Computed values

compound; system; functional; remark; result
Ti substituting for Al at the coincidence interface of Al3Sc(111) with Ti-terminated TiN(111); one solute atom per 0.87 nm², matched at 1:4 surface cells, rotated by 0°, TiN strained by -3.4% and -3.4%; RPBE; "the same calculation in r2SCAN missed its lab check; an idealized interface, with no sites tried inside the TiN; the conductor would break within itself first"; Rice-Wang change in the work of separation per solute atom (negative if embrittling) (solute on the Al3Sc fracture surface) 0.07 eV
Al at the Ir/TaN coincidence phase boundary, (111) plane of Ir against the N-terminated (0001) plane of WC-type TaN; one solute atom per 1.02 nm², matched at 16:13 surface cells, rotated by 13.9°, TaN strained by 2.7% and 2.7%; PBEsol; "the same calculation in r2SCAN missed its lab check; an idealized interface, with no sites tried inside the TaN; the fracture surfaces are metastable"; Rice-Wang change in the work of separation per solute atom (negative if embrittling) (solute on the TaN fracture surface) 0.60 eV
Fe at the coincidence interface of Cu(111) with bcc Ta(110); one solute atom per 0.78 nm², matched at 14:10 surface cells, rotated by 10.2°, Ta strained by 3.1% and -2.7%; PBEsol; "the same calculation in r2SCAN missed its lab check; an idealized interface, with no sites tried inside the Ta; the conductor would break within itself first"; Rice-Wang change in the work of separation per solute atom (negative if embrittling) (solute on the Ta fracture surface) 0.33 eV
Co substituting for Ti at the coincidence interface of C54 TiSi2(001) with Ti-terminated TiN(111); one solute atom per 1.38 nm², matched at 7:19 surface cells, rotated by 4.2°, TiN strained by -3.1% and -3.6%, with a the shortest axis and c the longest; RPBE; "the same calculation in r2SCAN missed its lab check; an idealized interface, with no sites tried inside the TiN; the host has moments that may be an artifact; the interface was relaxed in a higher electronic state; the fracture surfaces are metastable; the conductor would break within itself first"; Rice-Wang change in the work of separation per solute atom (negative if embrittling) (solute on the TiSi2 fracture surface) -0.17 eV
H at the Cu/TaN coincidence phase boundary, (111) plane of Cu against the N-terminated (0001) plane of WC-type TaN; one solute atom per 0.66 nm², matched at 4:3 surface cells, rotated by 30°, TaN strained by -0.6% and -0.6%; RPBE; "the same calculation in r2SCAN missed its lab check; an idealized interface, with no sites tried inside the TaN; the fracture surfaces are metastable"; Rice-Wang change in the work of separation per solute atom (negative if embrittling) (solute on the TaN fracture surface) -0.94 eV
Ru substituting for W at the coincidence interface of tetragonal WSi2(110) with Ti-terminated TiN(111); one solute atom per 0.71 nm², matched at 4:9 surface cells, rotated by 0.2°, TiN strained by 1.2% and 0.4%; RPBE; "the same calculation in r2SCAN missed its lab check; an idealized interface, with no sites tried inside the TiN; the conductor would break within itself first"; Rice-Wang change in the work of separation per solute atom (negative if embrittling) (solute on the WSi2 fracture surface) -0.87 eV
interfacial Mo in the Ir(111)/N-TiN(111) coincidence interface (N-terminated TiN); one solute atom per 1.02 nm², matched at 16:13 surface cells, rotated by 13.9°, TiN strained by 0.8% and 0.8%; RPBE; "the same calculation in r2SCAN missed its lab check; an idealized interface, with no sites tried inside the TiN"; Rice-Wang change in the work of separation per solute atom (negative if embrittling) (solute on the Ir fracture surface) -0.22 eV
Mg at the coincidence interface of Cu(111) with C-terminated 3C-SiC(-1-1-1); one solute atom per 0.72 nm², matched at 13:9 surface cells, rotated by 13.9°, SiC strained by -1.4% and -1.4%; PBEsol; "the same calculation in r2SCAN missed its lab check; an idealized interface, with no sites tried inside the SiC"; Rice-Wang change in the work of separation per solute atom (negative if embrittling) (solute on the Cu fracture surface) 0.35 eV
Zn at the Σ3 (111)[1-10] symmetric tilt grain boundary in fcc Rh; one solute atom per 0.75 nm²; PBEsol; only its sign in r2SCAN was checked against measurements; Rice-Wang change in the work of separation per solute atom (negative if embrittling) (solute at its most stable site on either fracture surface) -0.49 eV
Ge segregated to the coincidence interface between Mo(110) and Si-terminated 3C-SiC(111); one solute atom per 0.84 nm², matched at 6:5 surface cells, rotated by 19.5°, SiC strained by 2.3% and 0.2%; RPBE; "the same calculation in r2SCAN missed its lab check; an idealized interface, with no sites tried inside the SiC"; Rice-Wang change in the work of separation per solute atom (negative if embrittling) (solute on the Mo fracture surface) -1.52 eV
Zr at the Mo(110)/Ru(0001) coincidence interface; one solute atom per 1.05 nm², matched at 15:16 surface cells, rotated by 24.7°, Ru strained by 3% and 0.9%; RPBE; "the same calculation in r2SCAN missed its lab check; an idealized interface, with no sites tried inside the Ru"; Rice-Wang change in the work of separation per solute atom (negative if embrittling) (solute on the Ru fracture surface) -0.25 eV
interstitial N at the coincidence interface of Si-terminated NiSi2(111) with N-terminated TiN(111); one solute atom per 0.88 nm², matched at 7:12 surface cells, rotated by 10.9°, TiN strained by -2.8% and -2.8%; r2SCAN; "this method missed its lab check; an idealized interface, with no sites tried inside the TiN; the fracture surfaces are metastable; the conductor would break within itself first"; "Rice-Wang change in the work of separation per solute atom (negative if embrittling) (solute on the NiSi2 fracture surface) -0.55 eV; change in the work of separation per area (solute on the NiSi2 fracture surface) -0.10 J/m²"
Mn substituting for Ni at the coincidence interface of NiAl(110) with Ta-terminated WC-type TaN(0001); one solute atom per 1.51 nm², matched at 13:20 surface cells, rotated by 16.1°, TaN strained by 1.5% and -0.6%; PBEsol; "the same calculation in r2SCAN missed its lab check; an idealized interface, with no sites tried inside the TaN; the conductor would break within itself first"; Rice-Wang change in the work of separation per solute atom (negative if embrittling) (solute on the NiAl fracture surface) 0.43 eV
As on the Si site at the tetragonal MoSi2(110)/N-terminated wurtzite AlN(000-1) coincidence interface; one solute atom per 0.71 nm², matched at 4:9 surface cells, rotated by 0.1°, AlN strained by -2.8% and -3.1%; PBEsol; "the same calculation in r2SCAN missed its lab check; an idealized interface, with no sites tried inside the AlN; the conductor would break within itself first; the fracture surfaces are metastable"; Rice-Wang change in the work of separation per solute atom (negative if embrittling) (solute on the MoSi2 fracture surface) -1.20 eV
Mn on the Si sublattice at the Σ5 (310)[001] symmetric tilt GB of NiSi2 with the fluorite structure; one solute atom per 0.92 nm²; r2SCAN; "not checked against measurements; may depend strongly on the coverage; the fracture surfaces are metastable; the cut leaves faces that lie above the crystal's plain ones"; "Rice-Wang change in the work of separation per solute atom (negative if embrittling) (solute left where the cleavage finds it) 0.43 eV; change in the work of separation per area (solute left where the cleavage finds it) 0.08 J/m²; free-surface segregation energy from a substitutional site in bulk NiSi2 (negative if bound) (solute left where the cleavage finds it) 0.46 eV"
interstitial B at the coincidence interface of tetragonal MoSi2(110) with TiN(001); one solute atom per 1.06 nm², matched at 6:12 surface cells, rotated by 1.7°, TiN strained by 2.7% and -3.8%; PBEsol; "the same calculation in r2SCAN missed its lab check; an idealized interface, with no sites tried inside the TiN"; Rice-Wang change in the work of separation per solute atom (negative if embrittling) (solute on the TiN fracture surface) 2.49 eV
Zr segregant at the coincidence interface between Rh(111) and β-Si3N4(0001); one solute atom per 1.56 nm², matched at 25:3 surface cells, rotated by 30°, Si3N4 strained by 2% and 2%; r2SCAN; "this method missed its lab check; an idealized interface, with no sites tried inside the Si3N4; the host has moments that may be an artifact; the fracture surfaces are metastable"; "Rice-Wang change in the work of separation per solute atom (negative if embrittling) (solute on the Rh fracture surface) 0.70 eV; change in the work of separation per area (solute on the Rh fracture surface) 0.07 J/m²"
Co_Si at the coincidence interface of tetragonal WSi2(110) with 3C-SiC(111) terminated by Si; one solute atom per 0.71 nm², matched at 4:9 surface cells, rotated by 0.2°, SiC strained by -1.7% and -2.5%; PBEsol; "the same calculation in r2SCAN missed its lab check; an idealized interface, with no sites tried inside the SiC"; Rice-Wang change in the work of separation per solute atom (negative if embrittling) (solute on the WSi2 fracture surface) -0.20 eV
Mn substituting for Al at the coincidence interface of Al-terminated θ-CuAl2(001) with TiN(001); one solute atom per 0.72 nm², matched at 1:4 surface cells, rotated by 0°, TiN strained by 0.3% and 0.3%; r2SCAN; "this method missed its lab check; an idealized interface, with no sites tried inside the TiN"; "Rice-Wang change in the work of separation per solute atom (negative if embrittling) (solute on the CuAl2 fracture surface) 0.09 eV; change in the work of separation per area (solute on the CuAl2 fracture surface) 0.02 J/m²"
Y segregated at the Σ9 (114)[1-10] symmetric tilt grain boundary in bcc Mo; one solute atom per 0.84 nm²; r2SCAN; only its sign was checked against measurements; "Rice-Wang change in the work of separation per solute atom (negative if embrittling) (solute at its most stable site on either fracture surface) -0.74 eV; change in the work of separation per area (solute at its most stable site on either fracture surface) -0.14 J/m²"
Sb at the Σ13 (320)[001] symmetric tilt grain boundary in fcc Cu; one solute atom per 0.69 nm²; RPBE; only its sign in r2SCAN was checked against measurements; Rice-Wang change in the work of separation per solute atom (negative if embrittling) (solute left where the cleavage finds it) -0.82 eV
substitutional Mo on Cu sites at the (112)[1-10] symmetric tilt grain boundary of θ-phase CuAl2; one solute atom per 0.83 nm²; RPBE; "not checked against measurements; the fracture surfaces are metastable"; Rice-Wang change in the work of separation per solute atom (negative if embrittling) (solute at its most stable site on either fracture surface) 0.07 eV
hcp Ru Σ7 (21-30)[0001] symmetrical tilt grain boundary with Ar impurity; one solute atom per 0.61 nm²; r2SCAN; "only its sign was checked against measurements; the host has moments that may be an artifact"; "Rice-Wang change in the work of separation per solute atom (negative if embrittling) (solute at its most stable site on either fracture surface) -6.07 eV; change in the work of separation per area (solute at its most stable site on either fracture surface) -1.59 J/m²"
C54 TiSi2 with Zr substituted on Ti sites at the (113) twin boundary; one solute atom per 0.72 nm², with a the shortest axis and c the longest; RPBE; "not checked against measurements; the fracture surfaces are metastable"; Rice-Wang change in the work of separation per solute atom (negative if embrittling) (solute at its most stable site on either fracture surface) -0.18 eV